Calculated properties

ordered FrNaTe0.5Se0.5 [Imma, #74] by DFT-PBEsol -> effective mass of electrons 0.18 mₑ
Mn6Al2GaSi3 [Immm, #71] by DFT-PBEsol -> average volume per atom 11.9 A^3/atom
CuC2N3 [Cmcm] by HSE06+D3(BJ) (remark: doubtful) -> hole effective mass (harmonic mean over directions) 1.001 mₑ
Ti3MoCuNi [I4/mmm, #139], (110) in-plane biaxial strain of +2% by HSE12s -> DOS within ~0.4 eV of E_F 0.815 states/eV per atom, E(ε) − E(0) 6.440 meV/atom, average of the two in-plane principal stresses (tension taken as positive) 3.491 GPa
CrAlH6 [R-3, #148] by DFT-PBEsol -> lowest zone-centre optic mode frequency (negative when imaginary) 222.5 cm-1
TaNbPd [P4/nmm, #129] by optPBE-vdW -> average volume per atom 17.3 A^3/atom
TiPt3S6Te2 [P3m1] by DFT (LDA) (remark: doubtful: it includes the strain energy of another functional's geometry) -> formation energy -0.31 eV/atom
ramsdellite TiO2 [Pnma, #62], (100)-plane biaxial strain: +2.4%, cell clamped out of plane by GFN1-xTB (tight binding) -> E(ε) − E(0) 8.703 meV/atom, average of the two in-plane principal stresses (tension taken as positive) 5.553 GPa
CsErS2 [R-3m, #166], (0001) in-plane biaxial strain of +2.4% by DFT-HSE06 -> net magnetic moment μ 0.75 μB per atom
AgCuHgSnSe4 [I-4, #82] by DFT-PBEsol -> formation energy -0.23 eV/atom
AgMgSbO4 [I-4, #82] by MACE-MPA-0 (machine-learned potential) -> Hill shear modulus 12.01 GPa, Young's modulus (Voigt–Reuss–Hill average) 32.95 GPa, elastic stiffness c11 63.64 GPa, elastic stiffness c12 37.55 GPa, elastic stiffness c13 38.06 GPa, elastic stiffness c33 43.27 GPa
V3W5 [P4/mmm, #123], cell parameters taken from Ta3W5 by SCAN+rVV10 -> DOS within ~0.2 eV of E_F 0.583 states/eV per atom